Simulation summary

Cr incorporated on the Sn sublattice in tetragonal rutile tin dioxide (charge +1, spin 1/2, about D2h symmetry, nucleus: Sn with 6 O at 2.05 to 2.14 Å, 3.72 Å from the atom with the most spin, mean of 4 alike) was studied in HSE06 (remark: the ground state is unsure; the isotropic part lacks core polarization), where its Fermi contact term of the ¹¹⁹Sn hyperfine interaction equals -59.4 MHz and its axial component b of the tin-119 hyperfine tensor (A∥ = A_iso + 2b) equals -3.06 MHz.